Simulation summary

Crystal & Space group & Functional & Formation energy [eV/atom] \\
\hline
AcSBr & P21/c & r²SCAN+rVV10 & -2.49 \\
F6 Hg1 Pb1 & R-3, rhombohedral & DFT-r2SCAN & -1.90 \\
Ag1 Cu1 O4 Pd1 & Imma, orthorhombic & DFT-r2SCAN & -0.46 \\
Fe17 N3 Nd2 & R-3m, rhombohedral & DFT-r2SCAN & -0.24 \\
In4 Mg7 Sn1 & P-3m1, trigonal & DFT-r2SCAN & -0.08 \\
Hf3NiSi3 & C2/m & DFT-r2SCAN & -0.89 \\
Ca4 N1 S1 & P2/m, monoclinic & r²SCAN+rVV10 & -1.21 \\
Li3 Mo1 O8 P2 & C2/m, monoclinic & r²SCAN+U & -2.51 \\
Ca2 O6 Pt1 Zn1 & P2$_{1}$/c, monoclinic & DFT-r2SCAN & -1.82 \\
Ge3 La1 & P6$_{3}$/mmc, hexagonal & DFT-r2SCAN & -0.48 \\
B6 Ba7 O18 Rh1 & R-3, rhombohedral & DFT-r2SCAN & -2.81 \\
Sr3Ag3Sn8 & C2/m & DFT-r2SCAN & -0.33 \\